With r2SCAN, we obtain for Hf3N8Sc4Ta in No. 166 a mean atomic volume of 11.3 Å3/atom.
With HSE06, we obtain for Ga2Mg6O9 in No. 162 a mean atomic volume of 9.6 Å3/atom.